Task: estimate the a collision-limit estimate on r2SCAN-D4//PBE0-D3(BJ) result for the gas-phase reaction P(NHtBu)3 → P(NHtBu)2 + NHtBu (remark: not checked against measurements).
Answer: log10 of the upper-bound first-order rate constant (s⁻¹) in the high-pressure limit at 200 °C -9.5, log10 of the upper-bound first-order rate constant (s⁻¹) in the high-pressure limit at 300 °C -4.0 and log10 of the upper-bound first-order rate constant (s⁻¹) in the high-pressure limit at 400 °C -0.2

Q: What does a collision-limit estimate on ωB97M(2)//PBE0-D3(BJ) give for the gas-phase reaction Mg(dmamp)2 → Mg(dmamp) + dmamp (dmamp: 1-dimethylamino-2-methyl-2-propoxo) (remark: not checked against measurements)?
A: The log10 of the upper-bound first-order rate constant (s⁻¹) in the high-pressure limit at 200 °C is -32.0, the log10 of the upper-bound first-order rate constant (s⁻¹) in the high-pressure limit at 300 °C is -22.5 and the log10 of the upper-bound first-order rate constant (s⁻¹) in the high-pressure limit at 400 °C is -15.9.

Q: What does a collision-limit estimate on PBE0-D3(BJ) give for the gas-phase reaction Si(NC4H8)(OMe)3 → Si(OMe)3 + NC4H8 (NC4H8: pyrrolidino) (remark: not checked against measurements)?
A: The log10 of the upper-bound first-order rate constant (s⁻¹) in the high-pressure limit at 200 °C is -24.1, the log10 of the upper-bound first-order rate constant (s⁻¹) in the high-pressure limit at 300 °C is -16.4 and the log10 of the upper-bound first-order rate constant (s⁻¹) in the high-pressure limit at 400 °C is -11.0.

Q: What does a collision-limit estimate on ωB97M(2)//PBE0-D3(BJ) give for the gas-phase reaction [Al(OH)3]2 → 2 Al(OH)3 (remark: not checked against measurements)?
A: The log10 of the upper-bound first-order rate constant (s⁻¹) in the high-pressure limit at 200 °C is -8.1, the log10 of the upper-bound first-order rate constant (s⁻¹) in the high-pressure limit at 300 °C is -3.5 and the log10 of the upper-bound first-order rate constant (s⁻¹) in the high-pressure limit at 400 °C is -0.3.

Q: What does a collision-limit estimate on CCSD(T)//PBE0-D3(BJ) give for the gas-phase reaction Zr(OH)(OMe)3 → Zr(OMe)3 + OH (remark: not checked against measurements)?
A: The log10 of the upper-bound first-order rate constant (s⁻¹) in the high-pressure limit at 200 °C is -39.4, the log10 of the upper-bound first-order rate constant (s⁻¹) in the high-pressure limit at 300 °C is -29.4 and the log10 of the upper-bound first-order rate constant (s⁻¹) in the high-pressure limit at 400 °C is -22.3.

Q: What does a collision-limit estimate on r2SCAN-D4//PBE0-D3(BJ) give for the gas-phase reaction MoF4Cl → MoF4 + Cl (remark: not checked against measurements)?
A: The log10 of the upper-bound first-order rate constant (s⁻¹) in the high-pressure limit at 200 °C is -15.7, the log10 of the upper-bound first-order rate constant (s⁻¹) in the high-pressure limit at 300 °C is -10.0 and the log10 of the upper-bound first-order rate constant (s⁻¹) in the high-pressure limit at 400 °C is -6.1.

Q: What does a collision-limit estimate on CCSD(T)//PBE0-D3(BJ) give for the gas-phase reaction RhCp(CO)(NCMe) → RhCp(NCMe) + CO (NCMe: acetonitrile) (remark: not checked against measurements)?
A: The log10 of the upper-bound first-order rate constant (s⁻¹) in the high-pressure limit at 200 °C is -5.6, the log10 of the upper-bound first-order rate constant (s⁻¹) in the high-pressure limit at 300 °C is -1.3 and the log10 of the upper-bound first-order rate constant (s⁻¹) in the high-pressure limit at 400 °C is 1.6.

Q: What does a collision-limit estimate on r2SCAN-D4//PBE0-D3(BJ) give for the gas-phase reaction ZrCl3(OtBu) → ZrCl2(OtBu) + Cl (remark: not checked against measurements)?
A: The log10 of the upper-bound first-order rate constant (s⁻¹) in the high-pressure limit at 200 °C is -36.8, the log10 of the upper-bound first-order rate constant (s⁻¹) in the high-pressure limit at 300 °C is -27.4 and the log10 of the upper-bound first-order rate constant (s⁻¹) in the high-pressure limit at 400 °C is -20.8.